Calculated properties

Compound & System & Method & Remark & Peak electron-impact TICS [Å²] & Electron energy at the ionization cross section maximum [eV] \\
\hline
gaseous NiCl2(cod) & name: dichloro(1,5-cyclooctadiene)nickel & binary-encounter-Bethe (BEB) theory on G0W0 levels//ωB97X-D3(BJ) & not checked against measurements & 29.9 & 78 \\